Simulation summary

[r²SCAN] Ca8Ag2Si (Cm): field gradient Vzz (Ag) = -7.14 ×10²¹ V/m², field gradient's asymmetry (Ag) = 0.99, field gradient Vzz (Si) = 1.54 ×10²¹ V/m², field gradient's asymmetry (Si) = 0.03
[r²SCAN] TiRhAuZn (P4mm), 197Au Mössbauer spectroscopy: quadrupole splitting (Au) = -0.57 mm/s, field gradient Vzz (Au) = -5.40 ×10²¹ V/m², field gradient's asymmetry (Au) = 0.00
[r2SCAN with spin–orbit coupling] CoNi2AuN (P4/mmm): orbital moments (spins along c, Au) = 0.021 μB, orbital moments (spins along a, Co) = 0.034 μB
[HSE] boron subphosphide (B6P) (R-3m), Va_B center, 18h site at (0.1, 0.9, 0.38): transition level above valence band (+1/0) = 1.08 eV, transition level below conduction band (+1/0) = 2.14 eV, transition level above valence band (0/-1) = 1.78 eV, transition level below conduction band (0/-1) = 1.44 eV, transition level above valence band (-1/-2) = 3.04 eV, transition level below conduction band (-1/-2) = 0.17 eV